Computed values

At the PET-OMAD-S (machine-learned potential) level, the Sr-Zr-Pd compound SrZrPd2 (P4/mmm) (-1.5% isotropic strain within the (001) plane) shows a lowest optical phonon at the zone centre (negative if imaginary) of 70.24 cm⁻¹.